Simulation summary

Bi2TeO6 in P321 by DFT-r2SCAN => formation energy -1.3 eV per atom
Ba4Ce4O11(O2) in Pm, monoclinic by DFT-HSE06 => calculated band gap 4.0 eV